Q: What does r2SCAN+U+rVV10 give for Na2SrMnBr8 (P2/m)?
A: The average Bader charge of Na is 0.87 e, the average Bader charge of Sr is 1.60 e, the average Bader charge of Mn is 1.44 e and the average Bader charge of Br is -0.60 e.

Task: estimate the r2SCAN result for orthorhombic Fr2RbSiF7 (Cmmm).
Answer: average Bader charge of Fr 0.94 e, average Bader charge of Rb 0.92 e, average Bader charge of Si 3.41 e and average Bader charge of F -0.89 e